Simulation summary

With r²SCAN+rVV10, we obtain for the band of the wag of CH2 bonded to C and N (mixed with the umbrella of CH3 bonded to C; 4 modes per cell) at the reacting site after the step Hf(NEtMe)4 → Hf(NEtMe)3* + NEtMe* on bare α-quartz SiO2(0001), closed by siloxane bridges (supercell cross-section 1.4 nm²) (remark: the product may have lower forms) a contribution of the assigned motion to the band of 54 %.